Compound; Symmetry; Case; Theory; Remark; Result
Li2MgCdN2; R3m; -; PBEsol+SOC; -; electron effective mass 0.11 m₀
Sr3RhC3P2N; Pm; -; HSE06 hybrid DFT; -; average distance from the Rh site to its 3 nearest neighbors 1.876 Å
InGa3AsSb3; Pmm2; -; r2SCAN meta-GGA; -; average volume per atom 28.8 Å³ per atom
TiCoCu; I4mm; -; mBEEF; doubtful: it includes the strain energy of another functional's geometry; ΔHf -0.25 eV per atom
Mg2TeO5; Cmcm; -; RS-DDH; -; "computed smallest valence-to-conduction band gap at the same k-point 5.333 eV; median optical excitation energy 13.09 eV"
Zr2Mo2C3N; R-3m; -; PBEsol+DMFT; -; "long-time d-shell moment in the paramagnet (maximum over sites) 0.181 μ_B; max. d-shell μ_inst 1.773 μ_B; mass enhancement m*/m 1.145"
ordered BaI1.5Br0.5; P-3m1; -; r2SCAN meta-GGA; -; harmonic mean of the directional hole effective masses 0.793 m₀
KInSe2; R-3m; in the AgInSe2 lattice; r2SCAN meta-GGA; -; "arithmetic mean of the Voigt and Reuss shear moduli 33.04 GPa; VRH Young's modulus 88.70 GPa; elastic tensor component C11 137.4 GPa; elastic tensor component C12 70.41 GPa; elastic tensor component C13 80.65 GPa"